DFT results

HSE06 + transition-state theory with r²SCAN prefactors gives Cl interstitial in low-density amorphous InGaZnO4 (5.24 g/cm³) (site average) (remark: a learned potential made the glass; not checked against measurements; a lower hop is often missed; one hop doesn't show how mobile it is; leaves out hops that are too fast for the theory, which lowers the mean) a log10 of the lowest-barrier hop's rate per second (charge -1, Cl moves to another place, at 100 °C) of 3.0, a log10 of the lowest-barrier hop's rate per second (charge -1, Cl moves to another place, at 250 °C) of 5.7 and a log10 of the lowest-barrier hop's rate per second (charge -1, Cl moves to another place, at 400 °C) of 7.3.